## alpha-Al2O3 in R-3c, C on Al's site next to C on Al's site, charge +2, atom: C with 3 O at 1.27 to 1.32 Å, part of the defect
HSE06 ΔSCF on r²SCAN geometries results
remark: such values missed their lab check
C 1s core-level binding energy shift relative to substitutional C on the Al site in charge state +1: 0.03 eV

## clean Ru(0001), AlCl3 adsorbed on a full inhibitor layer of aniline (bound by aniline → C6H6N* + ½ H2; 1.9 per nm²), less one molecule per cell,, 1.57 nm² cell, gas at 10 Pa
transition-state theory on r²SCAN+rVV10 results
remark: not checked against measurements; with estimated vibrations
log10 of the equilibrium fractional coverage by the intact molecule at 250 °C, ignoring reactions: 0.0

## amorphous ternary oxide containing indium and gallium in a mole ratio of 2 to 1, O atom (bonded to 3 In at 2.07 to 2.10 Å), defect-free, quenched sample 2
LAK on r²SCAN geometries results
remark: such values missed their lab check; a learned potential made the glass
¹⁷O quadrupolar coupling constant C_Q: 2.87 MHz

## loss of one H atom from adsorbed CHNH2 to the Mo(111) surface, leaving CHNH* and H*
rev-vdW-DF2 results
remark: this method missed its lab check
forward activation barrier from the adsorbed reactant: 0.74 eV

## GaInO4Zn in P2/m, #10, N in an interstitial position, with its cations ordered, net spin 2 μB at charge +1 and 1 μB at charge 0, in a metastable form at charge +1
DD-r²SCAN results
remark: one charge is never the lowest (negative U); such values missed their lab check
reorganization energy in charge state +1, from the optimized geometry of charge state 0: 1.37 eV
Huang-Rhys parameter for charge state +1, from the relaxed geometry of charge state 0: 41
effective mode energy in charge state +1, one-dimensional +1/0 configuration coordinate: 29 meV
reorganization energy in charge state 0, from the optimized geometry of charge state +1: 1.53 eV
Huang-Rhys parameter for charge state 0, from the relaxed geometry of charge state +1: 43
effective mode energy in charge state 0, one-dimensional +1/0 configuration coordinate: 32 meV

## aqueous conversion of [Fe(HCO3)(OH)(H2O)4]⁺ (octahedral, sextet, ligand bound by 1 O, protonated at O) to [Fe(HCO3)(OH)(H2O)3]⁺ (octahedral, sextet, ligand bound by 2 O, protonated at O), balanced by liquid water; ligand, in any protonation state: carbonate
ωB97M-V/SMD//B3LYP-D4 with no outer waters results
remark: not checked against measurements
change in standard Gibbs free energy at 25 °C: 4.2 kJ/mol

## reaction RuF3(NH2)(g) + e⁻ → RuF3⁺(g) + NH2(g) + 2e⁻
ωB97M-V//ωB97X-D3(BJ) results
remark: not checked against measurements; a ground state's spin is unsure
Eth (thermochemical, 0 K): 12.99 eV

## interstitial-type H defect near the boundary of non-crystalline Al2O3 on non-crystalline InGa3Zn2O8, 0.6 Å into the amorphous InGa3Zn2O8 from interface 1, bonded to 1 O at charge +1, bonded to 1 Zn at charge -1
DFT (r2SCAN) results
remark: one site in one model; shallow levels aren't counted; its depth differs with its charge
charge state stable throughout the band gap of amorphous InGa3Zn2O8: 1 e

## GaMe3 adsorbed on bare Ge(100), with buckled dimers (p(2×2)), coverage 0.78 per nm², intact
HSE06-D3//r²SCAN+rVV10 results
remark: the same calculation in r2SCAN+rVV10 missed its lab check; distant slab atoms move, so it may depend on the cell's size; at best metastable, as a reacted form is lower in r2SCAN+rVV10
E_slab+ads − E_slab − E_ads,free: -0.60 eV

## bixbyite In2O3 in Ia-3, Si on In's site next to Si on In's site, charge +2, on the In site with 6 O at 2.13 to 2.23 Å
DFT (r2SCAN) results
remark: such values missed their lab check
initial-state O 1s core-level binding energy shift relative to the pristine crystal for an atom 3.2 Å from the defect center: -0.07 eV
initial-state O 1s core-level shift (CLS) in binding energy vs. pristine bulk, mean over 2 atoms 3.4 Å from the defect centre: 0.89 eV
initial-state O 1s core-level binding energy shift relative to the pristine crystal for an atom 3.5 Å from the defect center: 0.93 eV
initial-state O 1s core-level binding energy shift relative to the pristine crystal for an atom 4.3 Å from the defect center: -0.14 eV

## Si in Fd-3m, Hf on Si's site at the coherent twin boundary on (111), charge 0
r²SCAN (VASP) results
remark: not checked against measurements; a lower structure may be missing
segregation energy at the site closest to the fault plane (negative = bound): -0.047 eV
minimum segregation energy among sites near the fault, negative if attractive: -0.431 eV
change in fault energy per 1% of sites, estimated for a dilute random solid solution: -9.7 mJ/m²

## a-In–Ga–Zn–O with cation ratio In:Ga:Zn = 5:1:3, O atom (bonded to 2 In and 1 Zn at 1.98 to 2.11 Å), defect-free, quenched sample 1
LAK on r²SCAN geometries results
remark: such values missed their lab check; a learned potential made the glass
¹⁷O quadrupolar coupling constant C_Q: 5.10 MHz

## initially bare Si0.5Ge0.5(100), with buckled dimers (p(2×2)), after adsorbing 16.3 F per nm², reaction F(g) → F(surface), 1.23 nm² cell
HSE06//r²SCAN+rVV10 results
remark: r2SCAN+rVV10 missed its lab check on metals; a rebuilt layer, which a real surface needn't reach; one random arrangement of the alloy
ΔEr averaged over coverage from 0 to this value: -5.01 eV

## a-In–Ga–Zn–O with cation ratio In:Ga:Zn = 1:4:1, Ga atom (bonded to 4 O at 1.82 to 1.90 Å) (the highest in coupling of 3 such), defect-free, quenched sample 1
r²SCAN with semicore states results
remark: such values missed their lab check; a learned potential made the glass
NQCC C_Q for Ga-71: 14.4 MHz

## Al(CH3CH(CH3)O)(N(CH3)2)2 adsorbed on Al-terminated Al3Ti(110)
RPBE//rev-vdW-DF2 results
remark: the same calculation in rev-vdW-DF2 missed its lab check on binding energies
Gibbs adsorption energy within the harmonic approximation at 200 °C and 10 Pa: 0.66 eV
Gibbs adsorption energy within the harmonic approximation at 300 °C and 10 Pa: 1.01 eV
Gibbs adsorption energy within the harmonic approximation at 400 °C and 10 Pa: 1.37 eV

## m-HfO2, Mn substituting for Hf, charge -1, spin 2, about C1 symmetry
DD-PBE0 on HSE06 geometries results
total net spin on hafnium atoms: 0.03 electrons
total net spin on manganese atoms: 3.83 electrons
total net spin on oxygen atoms: 0.13 electrons

## Mo interstitial in a-SiO2, charge +2, mean over cells' lowest sites
DFT (r2SCAN) results
remark: this method missed its lab check; a learned potential made the glass
NN distance around Mo: 2.10 Å

## a-In–Ga–Zn–O with cation ratio In:Ga:Zn = 2:1:1, metal atom (of those within 4 Å) whose 1s level changes most at interstitial H (charge +1)
r²SCAN ΔSCF results
remark: not checked against measurements; a learned potential made the glass; without the cell's charged background, about 0.2 eV higher per unit of positive charge; some sites include a lasting rearrangement of the glass
In 3d BE shift vs. the defect-free film's In mean (average of 17 In sites): 0.21 eV
min. ΔBE(In 3d) (17 In sites, vs. mean In BE of the defect-free film): -0.18 eV
In 3d chemical shift with respect to the average In 3d binding energy in the defect-free film, highest of 17 sites where that atom is indium: 0.65 eV
mean shift in In 3d core-electron binding energy (ΔCEBE) across the 9 sites whose first coordination shell is 5 O, measured from the In average in the defect-free film: 0.25 eV
mean shift in In 3d core-electron binding energy (ΔCEBE) across the 8 sites whose first coordination shell is 6 O, measured from the In average in the defect-free film: 0.16 eV

## amorphous In-Ga-Zn oxide (In:Ga:Zn = 3:1:1), O atom (bonded to 2 Ga and 1 Zn at 1.83 to 1.97 Å), defect-free, quenched sample 4
HSE06 on r²SCAN geometries results
remark: such values missed their lab check; a learned potential made the glass
¹⁷O quadrupolar coupling constant C_Q: 4.78 MHz

## Ta substituting for Hf at the 180° domain wall on (100) in ferroelectric orthorhombic (Pca2_1) HfO2, with the tetragonal pattern kept and the polar layers in register, charge +1, defect at (0, 0, 0) of the non-polar parent's cell, one defect per 51 Å² of wall
PBEsol on r²SCAN+rVV10 geometries results
remark: not checked against measurements; uncorrected for its images' field, which can attract the wall
absolute energy difference between the two domains: 0.003 eV

## gaseous NiCl2(C2H4), name: dichloro(ethylene)nickel
ωB97M-V//ωB97X-D3(BJ) results
positive-ion energy change on relaxing from the neutral's geometry (ion undergoes rearrangement): -1.00 eV
change in anion energy upon geometry optimization from the neutral structure: -0.30 eV

## cerium-doped Hf0.5Zr0.5O2, monoclinic P21/c polymorph, 6.25% cation-site doping, clamped to the polar phase's (001) plane at -2% biaxial strain, in its own lowest orientation, one quasi-random Hf15Zr15Ce2O64 cell
DFT-LDA results
remark: not checked against measurements
mean static dielectric constant at fixed strain: 18.5
out-of-plane static permittivity at fixed strain, long axis along the film normal and twofold axis in plane: 15.8
mean optical dielectric constant: 5.32
lowest principal static dielectric constant at constant strain: 15.6
middle principal static relative permittivity at fixed strain: 19.2
largest principal static εr at constant strain: 20.6

## reaction Cu(dmap)2* → Cu(CH3N(CH3)CH2CH(CH2)O)(dmap)* + H* on Al-terminated θ-CuAl2(001), dmap: 1-dimethylamino-2-propoxide
harmonic transition-state theory on rev-vdW-DF2 results
remark: this method missed its lab check on barriers
200 °C forward rate constant, log10(k/s⁻¹): -2.3
300 °C forward rate constant, log10(k/s⁻¹): 0.3
400 °C forward rate constant, log10(k/s⁻¹): 2.1
log₁₀ of the surface reaction probability per collision from the gas phase at 300 °C: 0.0

## a-In–Ga–Zn–O with cation ratio In:Ga:Zn = 3:1:2, H atom (of a hydroxyl; nearest O at 0.988 and 1.84 Å; its O has Ga at 1.91 Å (which has 4 O), Zn at 1.92 Å (4 O)) at interstitial H (charge +1; as a hydroxyl; nearest metals Zn at 2.2 Å, Ga at 2.5 Å, Ga at 2.8 Å, Zn at 2.8 Å and In at 3.0 Å)
LAK on r²SCAN geometries results
remark: such values missed their lab check, which had only other elements; a learned potential made the glass
²H NMR quadrupolar coupling parameter C_Q: 0.228 MHz
η (EFG): 0.04